A PKA on the S sublattice of WS₂ (2H polytype, bonded to 3 W, 150-atom supercell at 0 K, r2SCAN+rVV10 lattice, recoil along [0.7 0.3 -1 0.48], 31° off a bond direction, passing 0.8 Å from the S atom 4.4 Å ahead) was studied in r2SCAN molecular dynamics, where its maximum excursion d_max of the primary knock-on atom (PKA) following a recoil of 29.7 eV equals 2.96 Å, its maximum excursion d_max of the primary knock-on atom (PKA) following a recoil of 35.7 eV equals 2.51 Å, its maximum excursion d_max of the primary knock-on atom (PKA) following a recoil of 42.8 eV equals 2.85 Å, its maximum excursion d_max of the primary knock-on atom (PKA) following a recoil of 51.4 eV equals 5.84 Å, its maximum excursion d_max of the primary knock-on atom (PKA) following a recoil of 56.3 eV equals 7.05 Å and its maximum excursion d_max of the primary knock-on atom (PKA) following a recoil of 61.6 eV equals 6.92 Å.